Benchmark for LaMn2Ni3 (P6/mmm)

Lattice constant c: calculated: DFT-PBEsol 3.914 Å | lab: 4.145 Å (CaCu5 type, powder, nominal composition, neutron diffraction)
Lattice constant a: calculated: DFT-PBEsol 5.094 Å | lab: 5.174 Å (CaCu5 type, powder, nominal composition, neutron diffraction)